Crystal  Space group  System  Functional  Remark  Result
densified non-crystalline SiO2  -  reaction Si-O + HCl → Si-Cl + H-O of one molecule with one Si-O bond, single typical site: bond length 1.62 Å, Si under attack with 4 O neighbors, departing O with 2 Si neighbors and a bond angle of 139°  r2SCAN on r2SCAN+rVV10 geometries  the same calculation in r2SCAN+rVV10 missed its lab check on reaction energies; the glass is a bond-switching model; the attacked bond doesn't fully break  net reaction energy E_rxn (reference: molecule in vacuum and empty glass matrix, negative values favorable) 2.20 eV
PtF4 adsorbed on a PtSi(011) slab (axes b < a < c), Si-terminated and precovered with 12.7 Pt per nm²  -  supercell area of 1.58 nm²  r2SCAN+rVV10//rev-vdW-DF2  the same calculation in rev-vdW-DF2 missed its lab check on clean surfaces; the surface itself rearranges; the layer rearranges into a lower form than its reference; an adsorbed state may be short-lived; the layer is metastable  adsorption energy, with more negative values meaning stronger binding -4.50 eV; ΔE_ads relative to the clean surface (positive = weaker adsorption) 1.69 eV
an O vacancy near the interface of HfO2 on Ge(001)  -  0.2 Å into the amorphous HfO2 from interface 2, the lower (001) face of Ge against HfO2, at a site bonded to 2 Ge + 1 Hf  HSE06 hybrid DFT  one site in one model; one charge is only metastable; includes a wider rearrangement of the stack; a lower structure may be missing; this method missed its lab check; includes rebonding  ΔQ (+2/0) 39.7 amu^½ Å
hexagonal La2O3  #164  Co in an interstitial position  r2SCAN with HSE06 band edges  a lower state may be missing; less sure for a partly filled d or f shell; r2SCAN misplaces the host's 4f levels; an unsure finite-size correction; the carriers may be the host's own; a charge may not be stable; the host's gap may be too narrow  (5+/4+) thermodynamic transition level above the valence band edge 0.36 eV; (5+/4+) thermodynamic transition level below the conduction band edge 4.93 eV
PH3 on clean β-Si3N4(10-10)  -  molecular adsorbate, areal density 0.76 nm⁻²  ωB97M-V//r2SCAN+rVV10  not checked against measurements  E_ad (negative values indicate attraction to the surface) -1.23 eV
clean Mo(110)  -  band of the C-H stretch of CH2 bonded to two Mo and N (the higher in wavenumber of 2 such; one mode per cell) at the reacting site after the step NMe2* → MeN=CH2* + H* (earlier: NMe2 is adsorbed alone), 1.1 nm² surface cell  DFT (PBEsol)  the product may have lower forms  average bond length for the stretching mode 1.111 Å
CH3CH(CH3)OH adsorbed on the MeCp-precovered Ru(0001) surface (1.9 MeCp/nm²)  -  supercell area of 1.59 nm²  optB88-vdW//rev-vdW-DF2  the same calculation in rev-vdW-DF2 missed its lab check on clean surfaces; the clean surface's cell may differ in width  ΔE_ads relative to the clean surface (positive = weaker adsorption) 0.05 eV
O vacancy near the interface of SiO2 on Si3N4 (model 2)  -  a-SiO2 side, 5.4 Å from interface 1, site with 2 Si nearest neighbors  HISS  one site in one model; a metastable level in HSE06; the carrier is trapped on other atoms nearby; its rebonding leaves an atom further out short of a bond; the same calculation in HSE06 missed its lab check  +2/+1 trap level above the valence band edge of amorphous Si3N4 1.25 eV; +1/0 trap level above the valence band edge of amorphous Si3N4 0.36 eV
a-Ga-Zn-O (cation ratio Ga:Zn = 2:1)  -  Ga atom (bonded to 4 O; 2.52 Å from the defect) at an O vacancy holding one H (charge +1; as H on metal; the missing O was bonded to 2 Ga and 1 Zn; nearest metals Ga at 1.9 Å, Zn at 2.0 Å, Ga at 2.5 Å, Ga at 2.5 Å and Zn at 3.5 Å)  r2SCAN meta-GGA  not checked against measurements; a learned potential made the glass; includes a lasting rearrangement of the glass; without the cell's charged background, about 0.2 eV higher per unit of positive charge; with the core hole its sign may differ  initial-state ΔBE(Ga 1s) vs. the Ga mean in the defect-free film 0.52 eV; initial-state chemical shift of the Ga 1s XPS binding energy from the same atom's defect-free value 0.56 eV
gas-phase dissociation ScCl3(NMe3)⁻ → ScCl2(NMe3)⁻ + Cl  -  -  ωB97M-V//ωB97X-D3(BJ)  not checked against measurements; a ground state's spin is unsure  ΔE of dissociation at 0 K 5.75 eV
wurtzite GaN  -  complex of P on the N site and a Ga vacancy defect, N↑ − N↓ equivalent to 1 μB at q = -2 and 0 μB at q = -3  DD-r2SCAN  the same atoms are lower as another defect; such values missed their lab check  reorganization energy in charge state -2, from the optimized geometry of charge state -3 0.48 eV; HR factor, q = -2, starting at the q = -3 geometry 12; effective phonon frequency ħΩ for charge state -2 in the -2/-3 configuration coordinate diagram 31 meV; reorganization energy in charge state -3, from the optimized geometry of charge state -2 0.51 eV; HR factor, q = -3, starting at the q = -2 geometry 13; effective phonon frequency ħΩ for charge state -3 in the -2/-3 configuration coordinate diagram 31 meV
amorphous GeS2  -  reaction S-S + HBr → S-Br + H-S of one molecule with one S-S bond, lowest found in a search over such bonds  r2SCAN+rVV10  this method missed its lab check on reaction energies; a learned potential made the glass  net reaction energy E_rxn (reference: molecule in vacuum and empty glass matrix, negative values favorable) -0.63 eV
Nb2O5 with an amorphous structure  -  one H2O molecule, lowest-energy site in one cell, centered 2.37 Å from the nearest atom of the pristine glass, shortest contact H–O 1.82 Å  r2SCAN on r2SCAN+rVV10 geometries  not checked against measurements; a learned potential made the glass; for the intact gas, which may also react with the glass  gas insertion energy E_ins (w.r.t. the free gas, negative for binding) -0.66 eV
the reaction SiCl4* → SiCl3* + Cl* on Ni/Si-terminated NiSi(111) precovered with 0.6 iPr-dad per nm²  -  1.54 nm² cell, iPr-dad: 1,4-diisopropyl-1,4-diazabutadiene  harmonic transition-state theory on optB88-vdW//rev-vdW-DF2  the same calculation in rev-vdW-DF2 missed its lab check on clean surfaces' barriers; the saddle is mainly another motion than the bond's breaking; may be too fast, as any rise to the separated fragments isn't counted  decadic logarithm of the forward rate coefficient in s⁻¹ at 200 °C 8.4; decadic logarithm of the forward rate coefficient in s⁻¹ at 300 °C 9.1; decadic logarithm of the forward rate coefficient in s⁻¹ at 400 °C 9.6; common logarithm of the reaction probability per surface collision from the gas phase at 300 °C, layer blocking not included -1.2
Si0.5Ge0.5(100)-(2×1), with one Cl on each dimer atom  -  etch step (*Ge)2(*GeCl)SiCl + Cl(g) → (*Ge)(*GeCl)SiCl2 + *Ge• (Cl• breaking the Si-Ge back bond, from the Si side), initial first coordination shell of one Si: Cl at 2.04 Å and Ge at 2.38, 2.39, 2.46 Å, in-plane cell area 1.22 nm²  rev-vdW-DF2//r2SCAN+rVV10  r2SCAN+rVV10 missed its lab check on barriers; one random arrangement of the alloy; semilocal DFT tends to lower or remove radicals' barriers; the saddle may be that of another motion; without the halogen atom's spin-orbit coupling  ΔE_TS (relative to the separated reactants) -0.41 eV
anatase TiO2:B,Ta (1 B and 1 Ta at Ti sites, 16-formula-unit cell)  -  most stable configuration found, fully relaxed cell, P1 symmetry, ideal anatase axes with a ≤ b  PBEsol on r2SCAN+rVV10 geometries  not checked against measurements  a-axis Born effective charge averaged over the B atoms 2.98 e; average Born dynamical charge of B along b 2.27 e; average c-axis Born charge of boron 2.88 e; a-axis Born effective charge averaged over the O atoms -3.03 e; average Born dynamical charge of O along b -3.12 e; average c-axis Born charge of oxygen -2.74 e
cubic ZnS  -  sulfur divacancy, charge 0, atom: S with 4 Zn at 2.27 to 2.37 Å, 3.8 Å from the defect  r2SCAN ΔSCF  such values missed their lab check, which had only other elements  S 2p binding energy shift with respect to the pristine bulk 0.21 eV; initial-state contribution to the S 2p core-level shift relative to the perfect crystal 0.24 eV; final-state contribution to the S 2p core-level shift relative to the perfect crystal -0.03 eV
single V atom adsorbed on clean TiN(111) with Ti as the outermost layer  -  -  RPBE  the same calculation in r2SCAN+rVV10 missed its lab check on barriers; the search for paths was incomplete; the program warned about an electronic state; the slab's magnetism may be an artefact  E_d (hopping, easiest direction) 0.127 eV
(Ca, Sn) co-doped layered hexagonal AlN with 16.7% Ca and 16.7% Sn on the cation sites, layers held flat  -  fully relaxed Al32Ca8Sn8N48 supercell, one special quasi-random structure  DFT (PBEsol)  the same calculation in HSE06 missed its lab check  calculated band gap (counting any defect levels) 0.83 eV
SnO2 with an amorphous structure  -  one Kr atom, at one cell's bottleneck, in a ring of 6 Sn and 6 O atoms, centred 1.59 Å from the nearest atom of the undisturbed glass, closest contact Kr to O 2.48 Å  transition-state theory on r2SCAN+rVV10  not checked against measurements; a learned potential made the glass; bonds of the glass change; a lower path may be missing; uncertain by an order of magnitude or more; a real film may be far more permeable  log10 permeability coefficient (mol m⁻¹ s⁻¹ Pa⁻¹) for that cell at 25 °C, dilute gas -120.9; log10 permeability coefficient (mol m⁻¹ s⁻¹ Pa⁻¹) for that cell at 200 °C, dilute gas -81.6; log10 permeability coefficient (mol m⁻¹ s⁻¹ Pa⁻¹) for that cell at 400 °C, dilute gas -61.7
H2O2-mediated Ge–O bond scission in the SiGe model cluster Ge(SiH3)3-OH in water without cleavage of the etchant's O–O bond  -  explicit solvation by 3 extra waters, 1 molar etchant, direct channel, not via an adduct  ωB97M-V/C-PCM//B3LYP-D4  this method missed its lab check  Gibbs free energy of activation ΔG‡ at 25 °C for the greatest climb from the reactants or any previously reached minimum 107.3 kJ mol⁻¹; per-bond log10 TST rate (rate in s⁻¹) for 1 M etchant at T = 25 °C -6.0
In-Ga-Zn oxide (amorphous, 1:4:1 metal atomic ratio)  -  Ga atom (neighbours O at 1.81, 1.83 and 1.91 Å; H at 1.58 Å; nearest metal Ga at 3.02 Å; 1.58 Å from the defect) at an O vacancy holding one H (charge -1; as H on metal; the missing O was bonded to 1 In, 2 Ga and 1 Zn; nearest metals Ga at 1.7 Å, Zn at 2.1 Å, In at 2.3 Å, Ga at 2.6 Å and Ga at 3.4 Å)  r2SCAN ΔSCF  not checked against measurements; a learned potential made the glass; metals trap two of the electrons, and in HSE06 such forms are almost never as stable as charge +1; includes a lasting rearrangement of the glass; without the cell's charged background, about 0.2 eV higher per unit of positive charge  E_B(Ga 2p) − ⟨E_B(Ga 2p, defect-free film)⟩ 0.02 eV
a-In-Zn-O (cation ratio In:Zn = 1:1)  -  O atom (neighbours Zn at 2.00 Å (which has 4 O), Zn at 2.06 Å (4 O), In at 2.24 Å (6 O), In at 2.29 Å (6 O)), no defects, quench #6, broadening = 1 eV, energy calibrated to expt. ZnO peak  r2SCAN with a full core hole  not checked against measurements; a learned potential made the glass  oxygen K-edge photoabsorption cross section at peak 1 of 3 1.37 Mb; O K-edge XAS peak cross-section (peak 2 of 3) 0.70 Mb; photoabsorption cross-section σ at the 3rd of 3 O K-edge peaks 0.45 Mb
Ta monomer at an A step (square microfacet) on Zr(0001)  -  -  DFT (PBEsol)  the same calculation in r2SCAN+rVV10 missed its lab check on barriers; the adatom is metastable, as it's lower once it enters or rearranges the surface; it may sink or react before it hops  barrier to adatom hopping along the ascending step edge, on the lower terrace side 0.496 eV